{"formula": "β-carborundum", "case": "chromium in an interstitial position (Cr_i)", "xc": "DD-RSH-CAM", "remark": "a lower state may be missing; less sure for a partly filled d or f shell; this method missed its lab check", "transition level above valence band (+2/+1) [eV]": 0.89, "transition level below conduction band (+2/+1) [eV]": 1.55}
{"formula": "ferroelectric orthorhombic hafnium dioxide", "case": "cerium at the hafnium position (Ce_Hf)", "xc": "G0W0@r2SCAN + r2SCAN relaxation energies", "remark": "less sure for a partly filled d or f shell; the host's gap may be too narrow; not converged with the cell's size; not checked against measurements", "transition level above valence band (0/-1) [eV]": 3.49}